Simulation summary

wurtzite gallium nitride, Be substituting for Ga complexed with Mg substituting for Ga, charge -1, spin 1/2, about C1 symmetry, nucleus: Ga with 4 N at 1.94 to 1.96 Å, 1.96 Å from the atom with the most spin by HSE06 (remark: the isotropic part lacks core polarization) => ⁶⁹Ga principal hyperfine coupling constant (smallest in magnitude) -100 MHz, middle principal value of A(⁶⁹Ga) by magnitude -102 MHz, gallium-69 hyperfine parameter along the principal axis of strongest coupling -104 MHz